PBEsol run on VCo₃Ga₄ [P4/mmm] finished: calculated band gap = 0.00 eV
LDA run on CsSbSe₂ [R3m] (remark: doubtful: it includes the strain energy of another functional's geometry) finished: formation energy = -0.68 eV/atom